DFT-r2SCAN gives La$_{6}$RhGe$_{2}$S$_{14}$ (P1, no. 1) a Pugh ratio (K/G) of 1.93, a longitudinal sound velocity v$_{L}$ of 4.76 km s⁻¹, a speed of sound (transverse waves) of 2.63 km s⁻¹, a mean sound speed of 2.93 km s⁻¹, a Debye temperature θ$_{D}$ of 305 K and a κ$_{min}$ of 0.68 W/m·K.

DFT-r2SCAN predicts that CoPdAs$_{4}$ (P2/m, no. 10) has a number of electrons in occupied 3d states per Co atom of 7.9, a Co 3d-band center vs. E$_{F}$ (occupied states) of -1.98 eV, a number of electrons in occupied 4d states per Pd atom of 9.0, a Pd 4d-band center vs. E$_{F}$ (occupied states) of -4.13 eV, a number of electrons in occupied 4s states per As atom of 1.7 and an As 4s-band center vs. E$_{F}$ (occupied states) of -11.09 eV.

DFT-r2SCAN gives La$_{4}$Cu$_{3}$In (Pmm2, no. 25) an ω$_{p}$ of 2.82 eV, an RMS Fermi velocity of 3.18 ×10⁵ m/s, a ρλ of 21.0 ×10⁻¹⁶ Ω m², a lowest free-carrier plasma energy of 2.18 eV, a plasma frequency along the direction where it is highest of 3.26 eV and a ρ$_{0λ}$ along the best axis of 16.1 ×10⁻¹⁶ Ω m².

DFT-r2SCAN gives Sr$_{2}$AgGa$_{4}$Al$_{3}$ (P$\bar{4}$m2, no. 115) a Sr 4d contribution to N(E$_{F}$) in states per eV per Sr atom of 0.29, an Ag 4d contribution to N(E$_{F}$) in states per eV per Ag atom of 0.077, a Ga 4s contribution to N(E$_{F}$) in states per eV per Ga atom of 0.041, a Ga 4p contribution to N(E$_{F}$) in states per eV per Ga atom of 0.34 and an Al 3p contribution to N(E$_{F}$) in states per eV per Al atom of 0.18.

DFT-r2SCAN gives Ba2Mg2B2TeO10 (Cmce) an elastic constant C$_{44}$ of 94.6 GPa, an elastic constant C$_{55}$ of 19.1 GPa and an elastic constant C$_{66}$ of 22.3 GPa.

DFT-HSE06 gives Na$_{7}$Fe$_{3}$O$_{8}$ (P$\bar{1}$, no. 2) a calculated E$_{g}$^dir of 3.71 eV.

DFT-r2SCAN gives RbSb$_{2}$(C$_{2}$O$_{4}$)F$_{5}$ (P2$_{1}$2$_{1}$2$_{1}$, no. 19) a mean atoms-in-molecules (AIM) basin volume for Rb of 25.7 Å^3, a mean atoms-in-molecules (AIM) basin volume for Sb of 19.3 Å^3, a mean atoms-in-molecules (AIM) basin volume for C of 4.6 Å^3, a mean atoms-in-molecules (AIM) basin volume for O of 16.1 Å^3 and a mean atoms-in-molecules (AIM) basin volume for F of 16.3 Å^3.

r2SCAN+rVV10 predicts that GaSiTe$_{3}$ (P$\bar{3}$1m, no. 162) has a shear modulus of 16.4 GPa, an E-modulus of 41.5 GPa, a Poisson's ratio of 0.27, a ρ$_{calc}$ of 5.47 g cm⁻³, a bulk modulus of 24.2 GPa and a universal anisotropy index A^U of 3.2.